Calculated properties

At the r2SCAN on r2SCAN+rVV10 geometries level, an N atom (in C11H25HfN3; bonded to H, 2 C and Hf; donating an H bond to O; N-C 1.47 to 1.48 Å, N-Hf 2.31 Å) of reacted HfCp(NMe2)3 (turned into C11H25HfN3 (with H2 from the slab, on O)) on α-quartz SiO2(0001) with 9.7 geminal silanols per nm² (coverage 0.70 per nm²) (remark: other products may be lower) shows a Bader charge on N in the ground state of -1.27 e, a QTAIM charge of N in the presence of the core hole, including the hole's charge of -1.23 e and an adsorbate's uptake of Bader electrons in response to core ionisation (overstates the charge transfer) of 0.11.

At the r2SCAN level, a H–C defect pair (H$_\text{i}$–C$_\text{Si}$) in beta-Si$_3$N$_4$ in P6$_3$/m (net charge -3 e) shows a mean Bader charge on 2 N atoms at 1.7 Å from the defect centre of -1.95 e, a net atomic charge from Bader analysis for one Si atom 2.2 Å from the center of the defect of 3.02 e, a mean Bader charge on 2 N atoms at 2.3 Å from the defect centre of -2.24 e, a mean Bader charge on 2 Si atoms at 2.9 Å from the defect centre of 3.07 e, a net atomic charge from Bader analysis for one Si atom 3.0 Å from the center of the defect of 3.08 e and a mean Bader charge on 2 N atoms at 3.1 Å from the defect centre of -2.30 e.

According to r2SCAN on r2SCAN+rVV10 geometries, an N atom (in C10H31N5Ta; bonded to H, 2 C and Ta; donating an H bond to O) of reacted Ta(NMe2)5 (turned into C10H31N5Ta (with H from the slab, on Ga and O)) on amorphous InGaZnO4 with 6.9 OH per nm² (coverage 0.86 per nm²) (remark: one small patch, and a learned potential made the glass; the surface is metastable, as it has a lower form; other products may be lower) has a Bader charge on N in the ground state of -1.25 e, a QTAIM charge of N in the presence of the core hole, including the hole's charge of -1.21 e and an adsorbate's uptake of Bader electrons in response to core ionisation (overstates the charge transfer) of 0.14.

At the r2SCAN level, Mg on Ga's site next to a vacancy of N in wurtzite GaN in P63mc (charge +2, atom: N with 3 Ga at 1.90 to 1.94 Å and 1 Mg at 1.97 Å, 2.0 Å from the defect) shows a ground-state Bader charge of N of -1.74 e and a Bader charge difference Δq of N (defective minus pristine crystal) of -0.13 e.

According to r2SCAN on r2SCAN+rVV10 geometries, an N atom (in C2CoNO3; bonded to O and Co) of reacted Co(CO)3(NO) (split into C2CoNO3 (on Rh) and CO (on Rh)) on pristine rhodium (111) substrate (surface coverage 1.01 nm⁻²) (remark: other products may be lower) has a Bader charge on N in the ground state of 0.28 e, a QTAIM charge of N in the presence of the core hole, including the hole's charge of -0.30 e and an adsorbate's uptake of Bader electrons in response to core ionisation (overstates the charge transfer) of 1.01.

According to r2SCAN, a Hf-on-Al substitution in 2H-AlN (charge +1, atom: N with 3 Al at 1.89 to 1.91 Å and 1 Hf at 2.02 Å, 2.0 Å from the defect) has a ground-state Bader charge of N of -2.18 e and a Bader charge difference Δq of N (defective minus pristine crystal) of 0.22 e.

At the r2SCAN on r2SCAN+rVV10 geometries level, an N atom (in C5H9N2, which has no bond to the surface; bonded to 3 C; one of 2 alike) of reacted 1,3-dimethylimidazol-2-ylidene (turned into C5H9N2 (with H from the slab, with no bond to the surface)) on H/Ru(0001) (1 ML, fcc hollow) (surface coverage 0.99 nm⁻²) (remark: other products may be lower; a charge-transfer final state, so the main line may lie higher) shows a QTAIM charge of N in the presence of the core hole, including the hole's charge of -1.22 e and an adsorbate's uptake of Bader electrons in response to core ionisation (overstates the charge transfer) of 0.89.

According to r2SCAN on r2SCAN+rVV10 geometries, an N atom (in C4H10N; bonded to 2 C, and to Si of the surface) of reacted SiH3(NEt2) (split into SiH3 (on Si) and C4H10N (on Si)) on Si(100)-p(2×2) (clean, buckled dimers) (surface coverage 0.85 nm⁻²) (remark: other products may be lower) has a Bader charge on N in the ground state of -1.58 e, a QTAIM charge of N in the presence of the core hole, including the hole's charge of -1.36 e and an adsorbate's uptake of Bader electrons in response to core ionisation (overstates the charge transfer) of 0.18.

According to r2SCAN on r2SCAN+rVV10 geometries, an N atom (bonded to 2 C and Ta; one of 2 alike) of intact adsorbed Ta(NMe2)5 on bare Mo(110) (coverage 0.89 per nm²) (remark: partly dissociated, with a bond stretched by over 18%; at best metastable, as a reacted form is lower; the hole is probably overscreened in this small cell; a charge-transfer final state, so the main line may lie higher) has a QTAIM charge of N in the presence of the core hole, including the hole's charge of -1.18 e and an adsorbate's uptake of Bader electrons in response to core ionisation (overstates the charge transfer) of 0.87.

According to r2SCAN on r2SCAN+rVV10 geometries, an N atom (in C2H6N; bonded to 2 C, and to Ti of the surface) of the adsorbed product of the step Hf(NMe2)4 → Hf(NMe2)3* + NMe2* on pristine TiN (100) facet (surface coverage 0.86 nm⁻²) (remark: the program warned about the relaxation's electronic state; the product may have lower forms; the hole is probably overscreened in this small cell) has a QTAIM charge of N in the presence of the core hole, including the hole's charge of -1.19 e and an adsorbate's uptake of Bader electrons in response to core ionisation (overstates the charge transfer) of 0.57.

At the r2SCAN on r2SCAN+rVV10 geometries level, an N atom (bonded to 2 C and Zr; N-C 1.45 Å, N-Zr 2.11 Å) of intact adsorbed ZrCp(NMe2)3 on Ir(111) surface with a 1/4 ML (2×2) oxygen overlayer in fcc hollow sites (surface coverage 0.98 nm⁻²) shows a Bader charge on N in the ground state of -1.26 e.

At the r2SCAN level, H at an interstitial site in sinoite (Si$_2$N$_2$O) (charge +1, atom: N with 1 H at 1.04 Å and 3 Si at 1.83 to 1.85 Å, 1.0 Å from the defect) shows a ground-state Bader charge of N of -2.04 e and a Bader charge difference Δq of N (defective minus pristine crystal) of 0.27 e.